Simulation summary

When a free-standing (100) film of 8 cation layers cut from tetragonal (P42/nmc) HfO2 (indexed on a 3.6 × 3.6 × 5.2 Å cell, with 1 HCl taken up on each face per 37 Å² cell) is calculated with r2SCAN+rVV10 (remark: not checked against measurements), the longitudinal surface stress along the 5.16 Å edge of the surface cell (negative if compressive) is -1.23 N/m, the in-plane surface stress normal to the 5.16 Å lattice vector (positive = tensile) is 2.25 N/m and the shear surface stress along the 5.16 Å cell edge (absolute value) is 0.74 N/m.